Calculated properties

HSE06 on r²SCAN+rVV10 geometries predicts that Ga-substituted AlN in the rocksalt structure (Ga cation-site fraction 33.3%) (stress-free, one quasi-random Al32Ga16N48 cell) (remark: the same calculation in r2SCAN+rVV10 missed its lab check) has an energy relative to the wurtzite-type (B4) structure of 551.5 meV per formula unit.

PBEsol gives Dy-substituted AlN in the layered hexagonal phase, kept flat, with Dy at 8.33% cation-site occupancy (stress-free, one quasi-random Al44Dy4N48 cell) (remark: not checked against measurements) an energy relative to the wurtzite-type (B4) structure of 182.4 meV per formula unit.

PBEsol predicts that B1-phase AlN with Si occupying 12.5% of the cation sites and 4.17% of the cation sites vacant for charge compensation (stress-free, one quasi-random Al40Si6N48 cell) (remark: the same calculation in r2SCAN+rVV10 missed its lab check) has an energy relative to the wurtzite-type (B4) structure of 219.5 meV per formula unit.

LDA gives Lu-substituted AlN in the rocksalt structure (Lu cation-site fraction 8.33%) (stress-free, one quasi-random Al44Lu4N48 cell) (remark: the same calculation in r2SCAN+rVV10 missed its lab check) an energy relative to the wurtzite-type (B4) structure of 200.8 meV per formula unit.